First-principles data

crystal & system & theory & remark & base-10 logarithm of the reaction probability per incident gas molecule at 300 °C, if not blocked by the layer \\
\hline
the reaction Ru(acac)2(CO)2* → Ru(acac)(CO)2* + acac* on Ru(0001) precovered with 1.3 acac per nm² & 1.59 nm² cell, acac: acetylacetonate & harmonic transition-state theory on rev-vdW-DF2 & this method missed its lab check on clean surfaces' barriers; the barrier may be too high, as the path starts above the reactants' lowest state; any barrier to entering the layer is left out; the saddle is mainly another motion than the bond's breaking; may be too fast, as any rise to the separated fragments isn't counted & 0.0 \\
the reaction HCl* → Cl* + H* on Mo(110) precovered with 10.7 O per nm² & 1.12 nm² cell & harmonic transition-state theory on r²SCAN+rVV10//rev-vdW-DF2 & the same calculation in rev-vdW-DF2 missed its lab check on clean surfaces' barriers; the layer has a lower arrangement that the search missed; any barrier to entering the layer is left out; the saddle is mainly another motion than the bond's breaking & -0.2 \\